Simulation summary

r2SCAN+SOC run on orthorhombic BaSrHfSnO₆ (Pmmm), uniaxial [010] strain of -0.8% finished: energy relative to the unstrained structure = 0.719 meV per atom, uniaxial stress σ (positive in tension) = -2.062 GPa
hybrid DFT (HSE06) run on PbSb₂Te₄, two-dimensional (2D) nanosheet finished: calculated lowest direct bandgap = 1.285 eV